Simulation summary

formula & space group & system & functional & remark & energy relative to the P3m1 ordering with 25% unlike pairs [meV per atom] \\
\hline
AlGaN$_2$ & P3m1, trigonal & P3m1 order with 12% unlike pairs & DFT-LDA & doubtful: it includes the strain energy of another functional's geometry & -0.751 \\